DFT results

With r²SCAN on HSE06 geometries, we obtain for a S atom occupying an O lattice site in monoclinic ZrO$_2$ in P2$_1$/c (charge +1, spin 1/2, on the O site with 3 Zr at a mean 2.09 Å, about C1 symmetry, nucleus: Zr with 6 O at 2.06 to 2.27 Å and 1 S at 2.45 Å, 2.45 Å from the atom with the most spin) (remark: this charge is never the stable one; the sign means little, as η is near 1) a quadrupolar coupling constant of ⁹¹Zr of 34.8 MHz.
Calculations on C on O's site next to La on Zr's site in HfZrO4 in Pc (polar orthorhombic phase, Hf and Zr in alternate (001) planes, charge 0, spin 1/2, on the O site with 1 Hf and 2 Zr at a mean 2.11 Å, about C1 symmetry, nucleus: Zr with 7 O at 2.00 to 2.45 Å and 1 C at 2.18 Å, 2.18 Å from the atom with the most spin) with DD-PBE0 on HSE06 geometries yield a quadrupolar coupling constant of ⁹¹Zr of 75.5 MHz and a net spin within the atom's Voronoi cell of 0.013 electrons.